Simulation summary

Compound; Theory; Hf-H bond length in the transition state (breaking bond) [Å]; Imaginary frequency of the transition state (magnitude, rigid slab) [cm-1]; Transition-state net Bader charge of the adsorbate [e]; ZPE difference between transition state and initial state [eV]
surface dissociation step HfH(NH2)Cl2* + * → Hf(NH2)Cl2* + H* on Hf/N-terminated HfN(100); rev-vdW-DF2; 3.39; 444; -0.96; -0.08